At the r²SCAN level, one carbon atom introduced into the amorphous Ta50Si20N30 structure (in one cell, at the highest saddle of the easiest endless path, with nearby atoms Si 1.91, Ta 2.11, Ta 2.15, Ta 2.33, Ta 2.53 Å away, without zero-point energy) (remark: not checked against measurements; a cell of the glass isn't fully settled; the settled glass's own saddles weren't calculated, which makes the barrier unsure; a most stable site has a host atom moved to another place, and a lower one may have been missed; for H in metallic glasses such barriers are mostly above the measured ones; a learned potential made the glass) shows an E_a,diff of 2.98 eV.
At the PBEsol on rescaled r²SCAN geometries level, one nitrogen atom introduced into the amorphous W2C structure (in one cell, at the highest saddle of the easiest endless path, with nearby atoms W 2.04, W 2.05, W 2.07, W 2.32, W 2.37, W 2.56 Å away, without zero-point energy) (remark: not checked against measurements; a most stable site has a host atom moved to another place, and a lower one may have been missed; for H in metallic glasses such barriers are mostly above the measured ones; a learned potential made the glass) shows an E_a,diff of 2.93 eV.